DFT results

HSE predicts that a near-interface O vacancy with 2 N substituted for 2 O beside it, for amorphous La2O3 on amorphous SiO2 (distance from interface 1 into the amorphous La2O3: 1.8 Å) (remark: one site in one model; a metastable level; involves a charge at which two N have bonded as N2 or its anion; a lower electronic state wasn't relaxed; the defect moves or rebonds away from this site; includes a wider rearrangement of the stack; an unsure charge correction; this method missed its lab check) has a transition level above valence band of amorphous La2O3 (+4/+3) of 2.76 eV.